Q: What does PET-MAD-S 1.6 (machine-learned potential) give for a (101)-oriented δ′-Ti<sub>2</sub>N surface (14.9 Å film)?
A: The surface formation energy is 2.57 J/m^2.

Task: estimate the SevenNet-0 (machine-learned potential) result for a (11-20)-oriented Al<sub>6</sub>CuNiPt<sub>2</sub> surface [P3m1] (6.2 Å film).
Answer: surface formation energy 1.06 J/m^2

Q: What does SevenNet-0 (machine-learned potential) give for the (10-10) surface of Cu11Al [P-62m] (7.6 Å film)?
A: The surface formation energy is 1.52 J/m^2.

Task: estimate the PET-OMat-S (machine-learned potential) result for the (110) surface of V3W6Cr2 [C2/m] (12.7 Å film).
Answer: surface formation energy 3.19 J/m^2

Task: estimate the PBEsol+SOC result for a (100)-oriented Fe<sub>2</sub>GdB<sub>2</sub> surface [I4/mmm] (3.6 Å film).
Answer: surface formation energy 2.41 J/m^2

Task: estimate the optPBE-vdW result for a (11-20)-oriented Pd<sub>2</sub>La<sub>2</sub>SiAs surface [P-6m2] (8.6 Å film) (remark: doubtful: it includes the strain energy of another functional's geometry).
Answer: surface formation energy 1.28 J/m^2

Task: estimate the GGA-PBEsol result for a (110)-oriented Ba<sub>4</sub>P<sub>2</sub>O surface [Cmce] (16.2 Å film).
Answer: surface formation energy 0.56 J/m^2

Q: What does N12 give for the K₂TiF₅ (100) surface [Immm, no. 71] (thickness t = 9.9 Å) (remark: doubtful: it includes the strain energy of another functional's geometry)?
A: The surface formation energy is 0.40 J/m^2.

Q: What does r2SCAN+SOC give for a (110)-oriented Cu<sub>7</sub>Ag<sub>3</sub> surface [P4mm] (3.9 Å film) (remark: doubtful: it includes the strain energy of another functional's geometry)?
A: The surface formation energy is 1.38 J/m^2.

Q: What does MS0 give for the (10-11) surface of Ti2Pd2Sn [R-3m] (7.4 Å film) (remark: doubtful: it includes the strain energy of another functional's geometry)?
A: The surface formation energy is 1.80 J/m^2.

Q: What does GGA-PBEsol give for the (101) surface of Sc3Ru2Ga [P4/mmm] (12.2 Å film)?
A: The surface formation energy is 2.13 J/m^2.

Q: What does PET-OMAD-S (machine-learned potential) give for a (010)-oriented Pd<sub>2</sub>Nb surface [Immm] (11.7 Å film)?
A: The surface formation energy is 2.44 J/m^2.